K2ThSeS2 (C2/m) | r2SCAN+rVV10 | vibrational Helmholtz free energy at 50 K 26 meV per atom | vibrational Helmholtz free energy at 100 K 21 meV per atom | vibrational Helmholtz free energy at 200 K -1 meV per atom | vibrational Helmholtz free energy at 298 K -34 meV per atom | vibrational Helmholtz free energy at 600 K -181 meV per atom | vibrational Helmholtz free energy at 1000 K -434 meV per atom
ZnBeSe2 (Pmn21), electrons | HSE06 + spin-orbit coupling | thermopower at 900 K for a doping level of 1e+18 cm⁻³ -641 μV/K | thermopower at 900 K for a doping level of 1e+19 cm⁻³ -449 μV/K | thermopower at 900 K for a doping level of 1e+20 cm⁻³ -286 μV/K | thermopower at 900 K for a doping level of 1e+21 cm⁻³ -145 μV/K
KSH (potassium hydrosulfide) (P2_1/m) | r2SCAN meta-GGA | phonon cutoff frequency 2653 cm⁻¹ | average phonon wavenumber 450 cm⁻¹ | θD (from mean phonon frequency) 864 K | largest phonon DOS gap 2213 cm⁻¹ | zero-point energy 83.7 meV per atom | specific heat at constant volume at 298 K 0.851 kJ/(kg K)
silver gallium tin sulfide (AgGaSnS4) (I-4) | r2SCAN+rVV10 and r2SCAN | elastic constant C11 52.0 GPa | elastic constant C12 23.2 GPa | elastic constant C13 35.6 GPa | elastic constant C33 53.8 GPa | elastic constant C44 25.2 GPa | elastic constant C66 20.6 GPa
BiNiO3 (bismuth nickelate) (R3) | r2SCAN+U and HSE06 | maximum polar LO phonon wavenumber 567 cm⁻¹
yttrium bismuth sulfide (Y2Bi4S9) (P-3c1) | r2SCAN+rVV10 | root-mean-square displacement of yttrium along the c axis at 298 K 0.103 Å | u_rms of Y perpendicular to c at 298 K 0.103 Å | root-mean-square displacement of bismuth along the c axis at 298 K 0.112 Å | u_rms of Bi perpendicular to c at 298 K 0.115 Å | root-mean-square displacement of sulfur along the c axis at 298 K 0.119 Å | u_rms of S perpendicular to c at 298 K 0.113 Å
potassium platinum selenide (KPt2Se3) (R-3m) | r2SCAN+rVV10 | average phonon frequency of the K atoms 102 cm⁻¹ | average phonon frequency of the Pt atoms 126 cm⁻¹ | average phonon frequency of the Se atoms 177 cm⁻¹
calcium cobalt iridium silicide (CaCoIrSi2) (I-4m2) | PBEsol + spin-orbit coupling | superconducting critical temperature Tc at μ* = 0.10 0.00 K | superconducting critical temperature Tc at μ* = 0.16 0.00 K
barium zinc chromium oxide (BaZnCr2O8) (R-3), p-type carriers | HSE06 + spin-orbit coupling | thermopower at 300 K for a doping level of 1e+18 cm⁻³ 782 μV/K | thermopower at 300 K for a doping level of 1e+19 cm⁻³ 584 μV/K | thermopower at 300 K for a doping level of 1e+20 cm⁻³ 386 μV/K | thermopower at 300 K for a doping level of 1e+21 cm⁻³ 187 μV/K
PdTeI2 (P-1), p-type carriers | r2SCAN + spin-orbit coupling (remark: The undoped crystal's own electrons and holes change the coefficient by 10 μV/K or more up to 10¹⁸ per cm³ at 300 K, up to 10²⁰ at 600 K and up to 10²⁰ at 900 K, and the second set's often at heavier doping and lower temperature too. Those values, of which some even have their sign reversed, hang on the gap, and on giving electrons and holes the same relaxation time. r2SCAN usually makes a gap too narrow. HSE06 gives these bands a gap of 0.49 eV) | thermopower at 600 K for a doping level of 1e+18 cm⁻³ -73 μV/K | thermopower at 600 K for a doping level of 1e+19 cm⁻³ 44 μV/K | thermopower at 600 K for a doping level of 1e+20 cm⁻³ 219 μV/K | thermopower at 600 K for a doping level of 1e+21 cm⁻³ 105 μV/K
praseodymium nickel germanide (Pr3Ni4Ge4) (Immm) | r2SCAN meta-GGA | phonon cutoff energy 33 meV
AgSeF5 (Cc) | r2SCAN meta-GGA | E_f -1.61 eV/atom
lead titanium oxide (Pb3TiO5) (P2_1), at T = 300 K | r2SCAN meta-GGA | ω at 50% κph accumulation 26 cm⁻¹ | ω at 90% κph accumulation 248 cm⁻¹
silver copper aluminum sulfide (AgCuAl2S4) (I-42m) | r2SCAN meta-GGA | elastic constant C11 106 GPa | elastic constant C12 73.6 GPa | elastic constant C13 66.9 GPa | elastic constant C33 102 GPa | elastic constant C44 34.7 GPa | elastic constant C66 44.9 GPa
ZnSn(BO3)2 (R-3), at T = 300 K | r2SCAN meta-GGA | heat-carrier mean free path (median) 40 nm | v_median of heat-carrying phonons 3.8 km/s | median τph (heat carriers) 9.1 ps
MoO3 (molybdenum trioxide) (Pc) | r2SCAN meta-GGA | vibrational Helmholtz free energy at 50 K 76 meV per atom | vibrational Helmholtz free energy at 100 K 75 meV per atom | vibrational Helmholtz free energy at 200 K 66 meV per atom | vibrational Helmholtz free energy at 298 K 50 meV per atom | vibrational Helmholtz free energy at 600 K -32 meV per atom | vibrational Helmholtz free energy at 1000 K -194 meV per atom